Computed values

Crystal & Space group & System & Theory & Remark & Result \\
\hline
wurtzite GaN & P6$_3$mc & F-P pair ($\mathrm{F_{N}}$–$\mathrm{P_{N}}$), charge +1, spin 1/2, about C1 symmetry, nucleus: Ga with 3 N at 1.91 to 1.94 Å, 2.96 Å from the atom with the most spin & HSE06 & this charge is never the stable one; the isotropic part lacks core polarization & smallest-magnitude principal value of the ⁶⁹Ga hyperfine tensor 315 MHz; ⁶⁹Ga principal hyperfine coupling constant (second largest in magnitude) 318 MHz; gallium-69 hyperfine parameter along the principal axis of strongest coupling 437 MHz \\
m-HfO$_2$ & - & Lu-Si pair ($\mathrm{Lu_{Hf}}$–$\mathrm{Si_{Hf}}$), charge 0, spin 1/2, about C1 symmetry, nucleus: O with 3 Hf at 2.11 to 2.16 Å and 1 O at 2.12 Å, with the most spin & r2SCAN on HSE06 geometries & a lower, rearranged state exists; in a test radical the isotropic part was over 25% off the all-electron value & a$_{iso}$(¹⁷O) -97.1 MHz; electron–nuclear dipolar coupling constant T for ¹⁷O (A∥ = A$_{iso}$ + 2T) -77.4 MHz \\
Si$_3$H$_8$ adsorbed on Si-terminated MnP-type RhSi(011) (axes b < a < c) precovered with 8.8 Cl per nm² & - & supercell area of 1.58 nm² & rev-vdW-DF2 & this method missed its lab check on clean surfaces; an adsorbed state may be short-lived; it may split as it lands & weakening of adsorption relative to the clean surface (positive if weaker) 0.42 eV \\
α-cristobalite SiO$_2$(101) with 4.9 single silanols per nm², after adding 2.5 HCl per nm² & - & one impact of a neutral 50 eV Ar atom, incident along the normal, on a line that passes 1.64 Å from O 0.3 Å below the top and 1.97 Å from H at the top, slab at 0 K, depths below the host's highest atom, negative above it & r2SCAN molecular dynamics & one trajectory, not a mean & projectile depth in the 26.1 fs snapshot -0.07 Å; projectile depth in the 30.5 fs snapshot 0.56 Å; projectile depth in the 40.1 fs snapshot 1.69 Å; projectile depth in the 49.9 fs snapshot 2.27 Å; projectile depth in the 106.9 fs snapshot 4.43 Å; projectile depth in the 285.9 fs snapshot 4.04 Å \\
t-phase HfO$_2$ (space group P42/nmc) with 6.25 cation% La and 6.25 cation% P & - & 0 GPa, Hf$_{28}$La$_2$P$_2$O$_{64}$ quasirandom supercell, single configuration & r²SCAN & the same calculation in r2SCAN+rVV10 missed its lab check; the tetragonal cell is distorted, and is tetragonal only on average; the cell is held, and may deform if free; functionals disagree widely & ε$_r$^S (static, mean) 48.0; lowest principal low-frequency permittivity at constant strain, electronic plus ionic 24.7; intermediate principal static κ at fixed strain 49.5; highest principal component of the static clamped-strain permittivity 69.7 \\
cubic Y$_2$O$_3$ & Ia-3 & O-O pair ($\mathrm{O_{i}}$–$\mathrm{O_{i}}$), charge -1, spin 1/2, about C1 symmetry, nucleus: O with 1 O at 1.46 Å and 3 Y at 2.29 to 2.40 Å, part of the defect, 4.46 Å from the atom with the most spin & r2SCAN on HSE06 geometries & this charge is never the stable one & ¹⁷O quadrupolar coupling constant C$_Q$ -18.5 MHz; local spin population from Voronoi analysis 0.005 electrons \\
RuTi & Pm-3m & Y migration by the vacancy mechanism, on Ti's site, paired with a vacancy of Ti & r²SCAN & - & Bader charge on Y at the saddle point 1.46 e; m_Y at the TS 0 Bohr magnetons; transition-state relaxation volume 8.7 Å^3; nearest yttrium-ruthenium distance at the transition state 2.72 Å; nearest yttrium-titanium distance at the transition state 3.11 Å \\
amorphous Ga2O3 & - & O atom (bonded to 3 Ga; 2.65 Å from the defect) at an O vacancy holding two H (charge +2; as one H on metal and a hydroxyl; the missing O was bonded to 3 Ga; nearest metals Ga at 1.8 Å, Ga at 1.9 Å, Ga at 2.3 Å, Ga at 3.0 Å and Ga at 3.7 Å) & HSE06 on r2SCAN geometries & such values missed their lab check; a learned potential made the glass & ¹⁷O NMR quadrupolar coupling parameter C_Q 7.06 MHz \\
reconstructed amorphous Al$_2$O$_3$ with OH, then OH replaced by Cl at 5.4 per nm² & - & recoil ejection of AlCl from the surface, kick along the outward normal to the group fragment of 1 Al and 1 Cl as a whole with ligands that it shared with its neighbours, which has 3 Al-O and 1 Cl-Al bonds to the surface and whose Al lies 3.80 Å below the highest atom, 1.11 nm² cell at 0 K, one trajectory after a recoil of 28.84 eV & r2SCAN molecular dynamics & a learned potential made the glass & PE gain (t = 5.74 fs) 1.68 eV; PE gain (t = 11.6 fs) 4.43 eV; PE gain (t = 17.66 fs) 6.87 eV; PE gain (t = 24 fs) 9.01 eV; PE gain (t = 30.71 fs) 10.82 eV; PE gain (t = 39.05 fs) 12.22 eV \\
H-Si(111) surface with each top Si atom singly terminated & - & etch step (*Si)SiBr3 + HBr(g) → *SiH + SiBr4(g) (HBr breaking the last Si-Si back bond; once the site has reacted with 2 HBr), cell area 1.15 nm² & rev-vdW-DF2//r2SCAN+rVV10 & r2SCAN+rVV10 missed its lab check on barriers; may include the relief of strain in an etched pit & reverse barrier from the adsorbed products 2.60 eV \\
monoclinic (P21/c) HfO2 with Se on 1.56% of the anion sites & - & stress-free, Hf32O63Se cell & PBEsol & - & ε$_r$^S (static, mean) 19.2; lowest principal low-frequency permittivity at constant strain, electronic plus ionic 15.6; intermediate principal static κ at fixed strain 19.8; highest principal component of the static clamped-strain permittivity 22.0 \\
Al$_{0.25}$Ga$_{0.75}$N grown pseudomorphically on GaN(0001) & - & Al atom (bonded to 3 N at 1.87 to 1.90 Å; 1.9 Å from the defect's centre; 6.2 Å into the Al0.25Ga0.75N from the interface at the N face (000-1) of GaN) at an N vacancy (charge 0; spin moment 1 μB; 6.1 Å into the Al0.25Ga0.75N from the interface at the Ga face (0001) of GaN) in a stack & HSE06 & one small model of the interface; the alloy is an ordered stand-in & ground-state intrinsic atomic orbital (IAO) charge on the aluminum atom 0.92 e \\
amorphous InGaZnO_x (In/Ga/Zn molar ratio 1/3/6) & - & O atom (bonded to 1 In, 1 Ga and 1 Zn; 2.50 Å from the defect) at interstitial H (charge +1; as a hydroxyl; nearest metals Zn at 2.5 Å, Zn at 2.5 Å, Zn at 2.6 Å, Ga at 3.1 Å and In at 3.6 Å) & HSE06 on r2SCAN geometries & such values missed their lab check; a learned potential made the glass; includes a lasting rearrangement of the glass; the sign means little, as η is near 1 & ¹⁷O NMR quadrupolar coupling parameter C_Q 2.84 MHz \\
zinc-blende InP & F-43m & Si-vacancy pair ($\mathrm{Si_{In}}$–$\mathrm{V_{P}}$), most stable geometry for each charge state & DD-r2SCAN & - & lowest principal value of the elastic dipole tensor for q = +1, E$_F$ = E$_{VBM}$ (positive = expansive) -17.5 eV; second-largest principal value of the elastic dipole tensor P$_{ij}$ at q = +1 with the Fermi level at the valence band edge (positive sign for expansion) -10.8 eV; maximum eigenvalue of the elastic dipole tensor P$_{ij}$ for q = +1 and E$_F$ = E$_{VBM}$ (positive = expansive) -1.0 eV \\
HfSiO$_4$ & I4$_1$/amd & Co atom occupying a Hf lattice site ($\mathrm{Co_{Hf}}$), charge -2, spin 3/2, about Cs symmetry, nucleus: O with 1 Si at 1.60 Å, 1 Co at 2.05 Å and 1 Hf at 2.16 Å, 2.05 Å from the atom with the most spin & r2SCAN on HSE06 geometries & in a test radical the isotropic part was over 25% off the all-electron value & a$_{iso}$(¹⁷O) -18.1 MHz; electron–nuclear dipolar coupling constant T for ¹⁷O (A∥ = A$_{iso}$ + 2T) -2.42 MHz \\
InGaZnO$_4$ & P2/m & N-vacancy pair ($\mathrm{N_{O}}$–$\mathrm{V_{In}}$), Ga and Zn ordered in rows, charge +1, C1 symmetry, local vibrational mode: the highest of 3 found about its light atoms & r²SCAN & its lab check passed, but had no case like this; the defect has a further local mode, which wasn't calculated & ω$_{harm}$ 1008 cm-1; harmonic vibrational frequency with the defect's ¹⁴N replaced by ¹⁵N 988 cm-1 \\